When copper cobaltite spinel is calculated with PBE, the energy of formation is -0.98 eV per atom.
When cubic Ga4ZnCdO8 [F-43m] is calculated with RPBE, the energy of formation is -1.59 eV per atom.
When In4Al2As3Sb3 [P3m1] (+0.8% uniaxial strain along [11-20]) is calculated with PBEsol, the volume is 29.7 Å³ per atom.
We ran MACE-MPA-0 (machine-learned potential) on rhombohedral TaAg2AsO6 [R-3] and found that its shear modulus (Hill average) is 80.05 GPa, its Young's modulus (Hill average) is 209.3 GPa, its Poisson's ratio (Hill average) is 0.307, its longitudinal speed of sound in a polycrystal is 5.938 km/s, its transverse speed of sound in a polycrystal is 3.132 km/s and its elastic Debye temperature is 461.2 K.